At the r²SCAN on HSE06 geometries level, the $\mathrm{Ru_{Al}}$ defect in AlN (charge -1, spin 1, about C3v symmetry, nucleus: N with 4 Al at 1.86 to 1.89 Å, 4.8 Å from the atom with the most spin, mean of 6 alike) (remark: the ground state is unsure; in a test radical the isotropic part was over 25% off the all-electron value) shows an isotropic part of the nitrogen-14 hyperfine tensor of 1.43 MHz and a ¹⁴N anisotropic hyperfine constant b (A∥ = a + 2b) of 0.22 MHz.